Computed values

- non-crystalline O-Al-Si (25 at.% Al and 12.5 at.% Si, balance O), point defect Cr_Al: hybrid DFT (HSE06) (remark: this method missed its lab check; a learned potential made the glass; HSE06 spreads holes too much in silica) standard deviation over sites of the vertical level above valence band (charge +2 to +1) 0.71 eV, standard deviation over sites of the vertical level above valence band (charge +1 to 0) 0.73 eV, standard deviation over sites of the vertical level above valence band (charge 0 to -1) 0.34 eV, standard deviation over sites of the vertical level above valence band (charge -1 to 0) 0.67 eV
- non-crystalline O-La-Al (20 at.% La and 20 at.% Al, balance O), point defect Ag_i: hybrid DFT (HSE06) (remark: this method missed its lab check; a learned potential made the glass; only 3 of 6 sites gave a value) standard deviation over sites of the vertical level above valence band (charge +1 to +2) 0.20 eV, standard deviation over sites of the vertical level above valence band (charge +1 to 0) 0.09 eV
- non-crystalline O-Al-Hf (25 at.% Al and 12.5 at.% Hf, balance O), point defect Co_Hf: hybrid DFT (HSE06) (remark: this method missed its lab check; a learned potential made the glass; only 2 of 6 sites gave a value) standard deviation over sites of the vertical level above valence band (charge +1 to 0) 0.69 eV
- amorphous Si3N4, Se on N's site: hybrid DFT (HSE06) (remark: this method missed its lab check in oxides; a learned potential made the glass) standard deviation over sites of the vertical level above valence band (charge +2 to +1) 0.44 eV, standard deviation over sites of the vertical level above valence band (charge 0 to +1) 0.79 eV, standard deviation over sites of the vertical level above valence band (charge 0 to -1) 0.82 eV
- non-crystalline O-Si-N (36.4 at.% Si and 18.2 at.% N, balance O), point defect C_O: hybrid DFT (HSE06) (remark: this method missed its lab check in oxides; a learned potential made the glass; HSE06 spreads holes too much in silica; often inside a band) standard deviation over sites of the vertical level above valence band (charge +1 to +2) 0.77 eV, standard deviation over sites of the vertical level above valence band (charge -1 to -2) 0.83 eV
- non-crystalline O-In-Ga-Zn (14.3 at.% In, 14.3 at.% Ga and 14.3 at.% Zn, balance O), point defect Tl_In: hybrid DFT (HSE06) (remark: this method missed its lab check; a learned potential made the glass) standard deviation over sites of the vertical level above valence band (charge -1 to 0) 0.63 eV, standard deviation over sites of the vertical level above valence band (charge -2 to -1) 0.42 eV